DFT (PBEsol) gives a neutral K interstitial in Cl6KMnSb (space group P312, No. 149) (27-atom supercell, referenced to the pure elements) a formation energy E_f of -0.68 eV.

MACE-MPA-0 (machine-learned potential) predicts that a neutral Ag monovacancy (site 3 of 4) in Ag7Au4Sb (space group C2/m, No. 12) (36-atom supercell, referenced to the pure elements) has a formation energy E_f of 0.23 eV.

HSE12 gives Ti on the Zr site in As2MgZr2 (space group P4/mbm, No. 127) (1 out of 12) a density of electronic states g(E) within roughly 0.4 eV on either side of the Fermi level of 0.239 states/eV per atom.

r2SCAN+D3(BJ) gives AlIS (space group Pmn21, No. 31) a compression modulus of 18 GPa.

r2SCAN meta-GGA gives the (11-20) surface of Co3Ni (space group R-3m) (7.3 Å film) a γ_surf of 2.60 J m⁻².

DFT (PBEsol) gives the (001) facet of Co2Mn5 (space group C2/c, No. 15) (12.4 Å thick film) (remark: doubtful) an average distance from each atom to its closest neighbor of 2.355 Å, a slab thickness between the outermost nuclei of 11.97 Å and a shortest nearest-neighbor distance of 2.312 Å.

HSE06 hybrid DFT gives Cu on the Ni site in Al9BaNi2 (space group P6/mmm, No. 191) (1 out of 4) a ΔE_sub of 1.85 eV.

r2SCAN meta-GGA predicts that the (010) facet of NbPdSi (space group Pnma, No. 62) (5.6 Å thick film) has a workfunction of 4.46 eV.

HSE06 hybrid DFT predicts that a neutral Si monovacancy in C3Ge3Si2 (space group Fmm2, No. 42) (simulation box of 64 atoms) has a mean outward NN displacement Δr around the defect of 0.034 Å and a largest host-atom relaxation distance of 1.934 Å.

DFT (PBEsol) gives neutral antisite vanadium on the Fe sublattice in Fe3Ta2V (space group R-3m, No. 166) (24-atom supercell, referenced to the pure elements) a formation energy E_f of 0.34 eV.

r2SCAN+D3(BJ) predicts that a neutral Se monovacancy (next to 3 Ba, 1 Ca and 2 Sr) in Ba2CaSe4Sr (space group P2/m, No. 10) (simulation box of 32 atoms) (remark: doubtful) has a total magnetic moment per cell of 0.500 μB and a largest single-site spin moment (m_max) of 0.019 μB.

r2SCAN meta-GGA predicts that C substituting for O in Sr2HfCoO6 (space group I4/mmm) (1 in 18) has a density of electronic states g(E) within roughly 0.4 eV on either side of the Fermi level of 0.232 states/eV per atom, a spin polarisation in the vicinity of the Fermi level of -53.99 %, a total magnetic moment per cell of 1 μB and a largest single-site spin moment (m_max) of 0.402 μB.

r2SCAN meta-GGA gives NbPtRhRu (space group Pmmm, No. 47) a lattice constant a of 3.815 Å, a b lattice parameter of 3.882 Å and a c-axis lattice parameter of 3.987 Å.

r2SCAN meta-GGA predicts that Cr3Mo4 (space group Cmmm, No. 65) has a lattice constant a of 4.806 Å, a b lattice parameter of 8.315 Å and a c-axis lattice parameter of 4.899 Å.

vdW-DF3-opt2 gives Ca2MgNi2 (space group C2/m, No. 12) a density of electronic states g(E) within roughly 0.4 eV on either side of the Fermi level of 0.486 states/eV per atom.

r2SCAN meta-GGA predicts that neutral antisite Zn on the Mg sublattice in ordered CaMg1.5Zn0.5 (space group R-3m, No. 166) (24-atom supercell, referenced to the pure elements) has a formation energy E_f of -0.14 eV.

HSE12s predicts that AuErRuSn (space group I-4m2, No. 119) has a calculated bandgap energy of 0.00 eV.

HSE12s predicts that Ga5O8Zn (space group I-4m2, No. 119) has a density of electronic states g(E) within roughly 0.4 eV on either side of the Fermi level of 0.074 states/eV per atom.

DFT (PBEsol) predicts that the (001) surface of Ga2Al3N5 (space group C2/m) (9.2 Å film) has an electron affinity χ of 3.18 eV.

HSEsol predicts that Hg3InMg3Tl2Y3 (space group Imm2, No. 44) has a calculated bandgap energy of 0.00 eV.

HSE06 hybrid DFT gives a neutral O monovacancy (4-fold site) in Cu2O5Ru (space group C2/m, No. 12) (simulation box of 32 atoms) a density of electronic states g(E) within roughly 0.4 eV on either side of the Fermi level of 0.335 states/eV per atom.

r2SCAN meta-GGA predicts that neutral antisite Sb on the Cu sublattice in CuEuSb (space group P63/mmc, No. 194) (simulation box of 24 atoms) has a total magnetic moment per cell of 56.13 μB and a largest single-site spin moment (m_max) of 6.929 μB.

optB88-vdW predicts that AsNaSr (space group F-43m, No. 216) has a calculated Eg (direct) of 1.468 eV.

HSE06 hybrid DFT predicts that Ta substituting for Nb (site 1 of 5) in Nb14ZnSn (space group P4/mmm) (1 in 28) has a ΔE_sub of 0.09 eV.

DFT-LDA predicts that SSe9Sn3Ta2 (space group P3m1, No. 156) has a density of electronic states g(E) within roughly 0.4 eV on either side of the Fermi level of 0.291 states/eV per atom.

DFT-LDA predicts that TiVW4N6 (space group Pm) has a density of electronic states g(E) within roughly 0.4 eV on either side of the Fermi level of 0.428 states/eV per atom.

MACE-MPA-0 (machine-learned potential) gives the (111) facet of AsNi2 (space group Fm-3m, No. 225) (12.5 Å thick film) a γ_surf of 0.90 J m⁻².

BLYP predicts that the (010) surface of Tl2HfSe3 (space group P21/m) (4.0 Å film) has a calculated Eg (direct) of 1.944 eV.

HISS predicts that a sheet of S2Se2SnW (space group Cm, No. 8) (thickness of 2 layers) (remark: doubtful) has a workfunction of 6.18 eV.

HSEsol predicts that neutral antisite Ti on the Nb sublattice in NbRuTiW (space group Pmmm, No. 47) (simulation box of 32 atoms) has a density of electronic states g(E) within roughly 0.4 eV on either side of the Fermi level of 0.525 states/eV per atom.

PBEsol+D3(BJ) predicts that As on the Te site in ordered InTe0.5Se0.5 (space group P-6m2, No. 187) (25% As substitution) (remark: doubtful) has a total magnetic moment per cell of 0.006 μB and a largest single-site spin moment (m_max) of 0.003 μB.

r2SCAN+rVV10 gives Ni on the Pd site in Be12Pd (space group I4/mmm, No. 139) (1 out of 4) (remark: doubtful: it includes the strain energy of another functional's geometry) a ΔE_sub of 0.86 eV.